Computed values

According to DFT (r2SCAN), Ag2HgSiS4 in Pmn21 (remark: signs depend on the cell's orientation) has an electronic contribution to the electro-optic coefficient r33 of -3.12 pm/V, an electronic contribution to the electro-optic coefficient r13 of 1.19 pm/V, an electronic contribution to the electro-optic coefficient r51 of 1.12 pm/V, an electronic contribution to the electro-optic coefficient r23 of 1.22 pm/V and an electronic contribution to the electro-optic coefficient r42 of 1.11 pm/V.